Compound	System	Method	Quadrupole coupling eQVzz/h of ⁶⁹Ga [MHz]	Net spin on the atom (in its Voronoi cell) [electrons]
alpha-GaN	Ga_N center, charge +1, spin 3/2, about C3v symmetry, nucleus: Ga with 4 Ga at 2.33 to 2.34 Å, part of the defect and with the most spin	r2SCAN on HSE06 geometries	-0.51	1.051